Computed values

We ran r2SCAN on Na4PtSc3O8 in C2/m, No. 12 and found that its energy offset ΔE to the next same-spin valence band is 0.73 eV.
We ran r2SCAN on Tl2CuF8 in C2/m, No. 12 and found that its energy offset ΔE to the next same-spin valence band is 0.69 eV.
When Mg2ScCr3Se8 in R-3m, No. 166 is calculated with r2SCAN, the energy offset ΔE to the next same-spin valence band is 0.00 eV.
We ran r2SCAN+U+rVV10 on Rb2MnGeI6 in P1, No. 1 and found that its energy offset ΔE to the next same-spin valence band is 0.08 eV.
We ran r2SCAN+U on CaMo2O(PO4)2 in Pnma, No. 62 and found that its energy offset ΔE to the next same-spin valence band is 0.24 eV.
We ran r2SCAN+U on NaCe(CO3)2 in Pmc21 and found that its energy offset ΔE to the next same-spin valence band is 0.00 eV and its absolute energy difference between the majority- and minority-spin VBMs is 1.84 eV.
We ran r2SCAN on SrTcTeO6 in P312 and found that its energy offset ΔE to the next same-spin valence band is 0.06 eV.
When BaCu2(AsO4)2 in P21/c, No. 14 is calculated with r2SCAN, the energy offset ΔE to the next same-spin valence band is 0.00 eV.